First-principles data

Task: estimate the DFT (r2SCAN) result for ZrIrSi in P-62m.
Answer: length of lattice vector a 6.459 Å, c lattice constant 3.977 Å, crystal density 10.80 g/cm3, mean nearest-neighbour distance 2.577 Å and closest interatomic contact involving iridium 2.478 Å

Q: What does DFT (r2SCAN) give for ZrTiO₄ in Pmmm?
A: The length of lattice vector a is 3.126 Å, the unit-cell parameter b is 6.689 Å, the c lattice constant is 6.729 Å, the crystal density is 4.794 g/cm3, the mean nearest-neighbour distance is 2.009 Å and the smallest first-neighbour distance of oxygen is 1.962 Å.
In experiments on ZrTiO4 (orthorhombic, Pbcn), the density is 5.06 g/cm³.

Q: What does DFT (r2SCAN) give for Ni2AuZn in I4/mmm (-0.75% biaxial strain in the (001) plane)?
A: The length of lattice vector a is 3.808 Å, the c lattice constant is 7.081 Å, the crystal density is 12.28 g/cm3, the mean nearest-neighbour distance is 2.600 Å, the smallest first-neighbour distance of zinc is 2.600 Å and the longest Zn bond length in the first coordination shell is 2.693 Å.

Task: estimate the r²SCAN+D3(BJ) result for NbPt₄Se₈Te₂ in P3m1 (P = 1 GPa).
Answer: length of lattice vector a 3.731 Å, c lattice constant 27.08 Å, crystal density 8.956 g/cm3, mean nearest-neighbour distance 2.556 Å, smallest first-neighbour distance of platinum 2.507 Å and longest Pt bond length in the first coordination shell 2.614 Å